## amorphous Ga-Zn oxide (Ga:Zn = 1:1), Ga atom (bonded to 4 O; 3.13 Å from the defect) at an O vacancy holding one H (charge +1; as H on metal; the missing O was bonded to 2 Ga and 1 Zn; nearest metals Ga at 1.8 Å, Zn at 2.0 Å, Ga at 3.1 Å, Ga at 3.5 Å and Zn at 3.6 Å)
HSE06 on r2SCAN geometries results
remark: such values missed their lab check; a learned potential made the glass; the sign means little, as η is near 1
C_Q(⁷¹Ga): -17.6 MHz

## Ga2O3 (amorphous), Ga atom (bonded to 6 O; 2.85 Å from the defect) at interstitial H (charge -1; as H on metal; nearest metals Ga at 1.6 Å, Ga at 1.8 Å, Ga at 2.8 Å, Ga at 2.8 Å and Ga at 3.0 Å)
DFT-r2SCAN results
remark: such values missed their lab check; a learned potential made the glass; usually not the lowest form at this charge; includes a lasting rearrangement of the glass
C_Q(⁷¹Ga): 14.1 MHz
EFG tensor asymmetry: 0.77

## amorphous gallium-zinc oxide (2:1 Ga:Zn), Ga atom (bonded to 4 O; 3.68 Å from the defect) at an O vacancy holding one H (charge +1; as H on metal; the missing O was bonded to 2 Ga and 1 Zn; nearest metals Ga at 1.7 Å, Zn at 3.0 Å, Ga at 3.0 Å, Ga at 3.2 Å and Ga at 3.5 Å)
DFT-r2SCAN results
remark: such values missed their lab check; a learned potential made the glass; includes a lasting rearrangement of the glass
C_Q(⁷¹Ga): -15.5 MHz
EFG tensor asymmetry: 0.42

## amorphous gallium-zinc oxide (5:1 Ga:Zn), Ga atom (bonded to 5 O at 1.85 to 1.99 Å) (the higher in coupling of 2 such), defect-free, melt-quenched sample 6
LAK on r2SCAN geometries results
remark: such values missed their lab check; a learned potential made the glass
C_Q(⁷¹Ga): 8.8 MHz

## amorphous indium-gallium oxide (2:1 In:Ga), Ga atom (bonded to 5 O at 1.82 to 2.19 Å), defect-free, melt-quenched sample 3
r2SCAN with semicore states results
remark: such values missed their lab check; a learned potential made the glass
C_Q(⁷¹Ga): -28.9 MHz

## amorphous indium-gallium oxide (1:2 In:Ga), Ga atom (bonded to 4 O; 3.09 Å from the defect) at an O vacancy (charge +2; the missing O was bonded to 1 In and 2 Ga; nearest metals Ga at 2.0 Å, Ga at 2.3 Å, In at 2.5 Å, Ga at 2.9 Å and Ga at 3.1 Å)
DFT-r2SCAN results
remark: such values missed their lab check; a learned potential made the glass
C_Q(⁷¹Ga): -15.5 MHz
EFG tensor asymmetry: 0.50

## amorphous indium-gallium oxide (1:5 In:Ga), Ga atom (bonded to 5 O; 3.41 Å from the defect) at interstitial H (charge -1; as a hydroxyl; nearest metals Ga at 2.4 Å, Ga at 2.7 Å, In at 2.7 Å, Ga at 2.8 Å and In at 3.2 Å)
DFT-r2SCAN results
remark: such values missed their lab check; a learned potential made the glass; it may ionize in a larger cell; metals trap two of the electrons, and in HSE06 such forms are almost never as stable as charge +1
C_Q(⁷¹Ga): 22.8 MHz
EFG tensor asymmetry: 0.46

## amorphous InGaZnO4 (cooled at 3 K/ps), Ga atom (bonded to 4 O; 3.73 Å from the defect) at interstitial H (charge +1; as a hydroxyl; nearest metals Ga at 2.2 Å, Zn at 2.4 Å, Zn at 2.4 Å, Zn at 2.5 Å and In at 2.7 Å)
DFT-r2SCAN results
remark: such values missed their lab check; a learned potential made the glass
C_Q(⁷¹Ga): -10.9 MHz
EFG tensor asymmetry: 0.29

## In-Ga-Zn oxide (amorphous, 2:3:1 metal atomic ratio), Ga atom (bonded to 4 O; 3.58 Å from the defect) at an O vacancy (charge 0; the missing O was bonded to 2 In and 2 Ga; nearest metals Ga at 1.7 Å, In at 1.9 Å, Ga at 2.6 Å, In at 2.7 Å and Ga at 3.6 Å)
LAK on r2SCAN geometries results
remark: such values missed their lab check; a learned potential made the glass
C_Q(⁷¹Ga): 8.6 MHz

## amorphous indium-gallium oxide (1:1 In:Ga), Ga atom (bonded to 5 O; 3.76 Å from the defect) at an O vacancy holding one H (charge -1; as H on metal; the missing O was bonded to 3 In and 1 Ga; nearest metals Ga at 1.5 Å, In at 2.4 Å, In at 2.4 Å, In at 2.5 Å and Ga at 3.6 Å)
DFT-r2SCAN results
remark: such values missed their lab check; a learned potential made the glass; it may ionize in a larger cell; metals trap two of the electrons, and in HSE06 such forms are almost never as stable as charge +1
C_Q(⁷¹Ga): -20.7 MHz
EFG tensor asymmetry: 0.46

## amorphous In-Ga-Zn oxide (In:Ga:Zn = 3:2:1), Ga atom (bonded to 4 O at 1.81 to 1.87 Å), defect-free, quenched sample 3
r2SCAN with semicore states results
remark: such values missed their lab check; a learned potential made the glass
C_Q(⁷¹Ga): -17.1 MHz